When MnNiAs in #189 is calculated with r2SCAN, the formation energy is -0.40 eV per atom.
When Li2Zn2GaAlAs4 in I-42m is calculated with r2SCAN, the formation energy is -0.55 eV per atom.
We ran r2SCAN on Cs3Ta8Te4Se6S6 in P-6m2 and found that its formation energy is -1.10 eV per atom.
We ran r2SCAN+rVV10 on Ca15Mg6Sb4As2S12 in #12 and found that its formation energy is -1.82 eV per atom.
We ran r2SCAN on PdCu6 in #166 and found that its formation energy is -0.01 eV per atom.
When Ti3WN6 in #206 is calculated with r2SCAN, the formation energy is -1.23 eV per atom.
When Be4As2O in #148 is calculated with r2SCAN+rVV10, the formation energy is -0.74 eV per atom.
We ran r2SCAN on lithium bismuthate in #161 and found that its formation energy is -1.33 eV per atom.
We ran r2SCAN+U on Ba10Ni5Ta4O30 in #166 and found that its formation energy is -2.61 eV per atom.
When ThFe2Ga2C in #123 is calculated with r2SCAN, the formation energy is -0.26 eV per atom.
When Ba4La2Fe3GaO12F2 in #51 is calculated with r2SCAN+U, the formation energy is -2.89 eV per atom.
When Fe3Al2CO2 in #164 is calculated with r2SCAN, the formation energy is -0.94 eV per atom.